{"compound": "CoFeMn", "space_group": "No. 156", "system": "under uniaxial strain of +2.4% in the [11-20] direction, other dimensions fixed", "method": "PBEsol", "remark": "doubtful", "density of states within about 0.2 eV of the Fermi level [states/eV per atom]": 1.384, "mean Fermi velocity [10⁵ m/s]": 2.871, "spin polarisation near the Fermi level [%]": -6.40, "largest spin moment on one atom [μB]": 0.912, "energy relative to the unstrained cell [meV/atom]": 8.812, "uniaxial stress, positive in tension [GPa]": 11.27}
{"compound": "TaWN2", "space_group": "Pmm2", "method": "PBEsol", "density of states within about 0.2 eV of the Fermi level [states/eV per atom]": 0.385, "mean Fermi velocity [10⁵ m/s]": 5.158}
{"compound": "NiPt₂TiSi₄", "space_group": "No. 6", "system": "under uniaxial strain of -2% in the [010] direction", "method": "LDA", "density of states within about 0.2 eV of the Fermi level [states/eV per atom]": 0.594}
{"compound": "B2 CoFe", "space_group": "Pm-3m", "method": "r2SCAN", "density of states within about 0.2 eV of the Fermi level [states/eV per atom]": 0.359, "mean Fermi velocity [10⁵ m/s]": 5.765, "spin polarisation near the Fermi level [%]": -22.59, "largest spin moment on one atom [μB]": 3.053, "observed": "ordered moment = 2.9 μB (for Fe)"}
{"compound": "Ta2WN3", "space_group": "P-62m", "method": "PBE+rVV10L", "density of states within about 0.2 eV of the Fermi level [states/eV per atom]": 0.498}
{"compound": "ReWS₂Te₂", "space_group": "No. 187", "method": "PBE", "density of states within about 0.2 eV of the Fermi level [states/eV per atom]": 0.332}
{"compound": "Co3Pd", "space_group": "Imm2", "system": "-1.2% biaxial strain in the (010) plane", "method": "PBEsol", "density of states within about 0.2 eV of the Fermi level [states/eV per atom]": 0.896, "mean Fermi velocity [10⁵ m/s]": 3.333, "spin polarisation near the Fermi level [%]": -69.35, "largest spin moment on one atom [μB]": 1.730, "energy relative to the unstrained cell [meV/atom]": 5.259, "mean in-plane stress, positive in tension [GPa]": -6.054}
{"compound": "TiTaGe2", "space_group": "P4/mmm", "method": "PBE", "density of states within about 0.2 eV of the Fermi level [states/eV per atom]": 0.733, "mean Fermi velocity [10⁵ m/s]": 3.804}
{"compound": "TiPbTe₃", "space_group": "No. 160", "method": "rVV10", "density of states within about 0.2 eV of the Fermi level [states/eV per atom]": 0.536}
{"compound": "TaHfC₂", "space_group": "No. 115", "system": "+2% (100) biaxial strain", "method": "PBEsol", "density of states within about 0.2 eV of the Fermi level [states/eV per atom]": 0.338, "mean Fermi velocity [10⁵ m/s]": 5.853, "energy relative to the unstrained cell [meV/atom]": 11.82, "mean in-plane stress, positive in tension [GPa]": 6.560}
{"compound": "NiAs-type SnIr", "method": "LDA (VWN)+SOC", "density of states within about 0.2 eV of the Fermi level [states/eV per atom]": 0.450, "mean Fermi velocity [10⁵ m/s]": 6.488}
{"compound": "TiAs", "space_group": "No. 194", "system": "+2% (0001) biaxial strain, out-of-plane dimension fixed", "method": "LDA", "density of states within about 0.2 eV of the Fermi level [states/eV per atom]": 0.519}
{"compound": "ZrTiVN", "space_group": "P-6m2", "method": "vdW-DF2", "density of states within about 0.2 eV of the Fermi level [states/eV per atom]": 1.210}
{"compound": "NiTaSi", "space_group": "No. 216", "method": "PBEsol", "density of states within about 0.2 eV of the Fermi level [states/eV per atom]": 0.748, "mean Fermi velocity [10⁵ m/s]": 3.719}
{"compound": "Mo₅W₂", "space_group": "No. 12", "system": "at 7.5 gigapascals", "method": "WC", "density of states within about 0.2 eV of the Fermi level [states/eV per atom]": 0.563}
{"compound": "TaTiTe₄", "space_group": "No. 164", "method": "LDA (VWN)", "density of states within about 0.2 eV of the Fermi level [states/eV per atom]": 0.626}
{"compound": "VCuKN₂", "space_group": "No. 115", "system": "under uniaxial strain of +2% in the [110] direction, other dimensions fixed", "method": "PBE", "density of states within about 0.2 eV of the Fermi level [states/eV per atom]": 0.343, "spin polarisation near the Fermi level [%]": 73.36, "largest spin moment on one atom [μB]": 0.964}
{"compound": "WVO₅", "space_group": "No. 107", "method": "PBE", "density of states within about 0.2 eV of the Fermi level [states/eV per atom]": 0.322}
{"compound": "VRuO₄", "space_group": "No. 65", "system": "+0.5% (001) biaxial strain", "method": "PBEsol+U", "density of states within about 0.2 eV of the Fermi level [states/eV per atom]": 0.550, "energy relative to the unstrained cell [meV/atom]": 0.425, "mean in-plane stress, positive in tension [GPa]": 2.127}
{"compound": "Cd₃PBi", "space_group": "No. 156", "system": "at 2 gigapascals", "method": "TPSS", "density of states within about 0.2 eV of the Fermi level [states/eV per atom]": 0.302}
{"compound": "SnSb₂Se₂Te₂", "space_group": "No. 166", "system": "-1.6% (0001) biaxial strain", "method": "LDA", "density of states within about 0.2 eV of the Fermi level [states/eV per atom]": 0.265, "energy relative to the unstrained cell [meV/atom]": 2.517, "mean in-plane stress, positive in tension [GPa]": -0.816}
{"compound": "W2Ti2Si3Ge", "space_group": "Pm", "method": "r2SCAN", "density of states within about 0.2 eV of the Fermi level [states/eV per atom]": 0.419}
{"compound": "TiNiSi4", "space_group": "F222", "system": "at 20 GPa", "method": "rev-vdW-DF2", "density of states within about 0.2 eV of the Fermi level [states/eV per atom]": 0.542}
{"compound": "TiVGeSi3", "space_group": "C2", "system": "-3.6% uniaxial strain along [100], other dimensions held", "method": "PBE", "density of states within about 0.2 eV of the Fermi level [states/eV per atom]": 0.371, "uniaxial stress, positive in tension [GPa]": -13.03}
{"compound": "L12 CuAu₃", "system": "+1.5% (001) biaxial strain", "method": "PBE", "density of states within about 0.2 eV of the Fermi level [states/eV per atom]": 0.259, "mean Fermi velocity [10⁵ m/s]": 9.163, "energy relative to the unstrained cell [meV/atom]": 2.525, "mean in-plane stress, positive in tension [GPa]": 1.467}
{"compound": "TiWSSe₃", "space_group": "No. 156", "system": "+2% (0001) biaxial strain", "method": "r2SCAN+rVV10", "density of states within about 0.2 eV of the Fermi level [states/eV per atom]": 0.169}
{"compound": "TiTa2C3", "space_group": "P-3m1", "system": "on the lattice of HfTa2C3", "method": "r2SCAN", "density of states within about 0.2 eV of the Fermi level [states/eV per atom]": 0.317}
{"compound": "PbAgAs", "space_group": "No. 131", "method": "LDA", "density of states within about 0.2 eV of the Fermi level [states/eV per atom]": 0.253}
{"compound": "SnReS3Se", "space_group": "P3m1", "system": "+1.2% uniaxial strain along [0001]", "method": "PBE+D3(BJ)", "density of states within about 0.2 eV of the Fermi level [states/eV per atom]": 0.503, "energy relative to the unstrained cell [meV/atom]": 0.227, "uniaxial stress, positive in tension [GPa]": 0.516}
{"compound": "Be3PBi", "space_group": "Pmm2", "method": "PBE", "density of states within about 0.2 eV of the Fermi level [states/eV per atom]": 0.165}
{"compound": "Al₄Ni₃Pd", "space_group": "No. 123", "method": "r2SCAN", "density of states within about 0.2 eV of the Fermi level [states/eV per atom]": 0.375}
{"compound": "ReMoTe₄", "space_group": "No. 187", "method": "rVV10", "density of states within about 0.2 eV of the Fermi level [states/eV per atom]": 0.656}